| Crystal | Symmetry | Theory | Result |
|---|---|---|---|
| triclinic Cu3V2O8 | P-1, triclinic | HSE06 | magnetization M 0.23 μB per atom |
| tetragonal K2SCl4 | I4/mmm, tetragonal | PBE0 | volume 30.4 Å³/atom |